[DFT (r2SCAN)] 3C-SiC, boron-on-silicon substitution paired with an oxygen-on-carbon substitution, most stable geometry for each charge state (remark: not checked against measurements): relaxation volume of the defect with charge +1, electron chemical potential at the VBM = -6.5 Å³, ΔV_rel (q = +1, E_F = E_C) = -7.0 Å³, ∂E^f/∂ε_biax, (001) plane, tensile ε > 0, q = +1, E_F = VBM = 125 meV/%, strain sensitivity of the defect formation energy under [110] uniaxial tensile stress, signed minimum over orientations (q = +1, Fermi level at VBM) = 6 meV/%, maximum strain derivative of the defect formation energy over orientations, uniaxial tension along [110], charge state +1, Fermi level at the VBM = 126 meV/%
[DFT (r2SCAN)] InGaZnO4 (P2/m), hafnium-on-indium substitution paired with interstitial oxygen, no cation disorder, lowest-energy defect geometry at each charge (remark: not checked against measurements): relaxation volume of the defect with charge +2, electron chemical potential at the VBM = 14.7 Å³, ΔV_rel (q = +2, E_F = E_C) = 21.0 Å³
[DFT (PBEsol)] B2 RuAl (Pm-3m), Cr on Al's site (remark: not checked against measurements): relaxation volume = -1.6 Å³, rate of change of formation energy with (001) in-plane biaxial tensile strain = 24 meV/%, strain derivative of the defect formation energy under uniaxial tension along [100] = 8 meV/%
[DFT (r2SCAN)] HfAl (Cmcm), aluminum-on-hafnium antisite: point-defect relaxation volume from a 192-site supercell calculation = -4.8 Å³, shortest defect–Al distance = 2.65 Å, displacement of the Al defect atom from its site center = 0.32 Å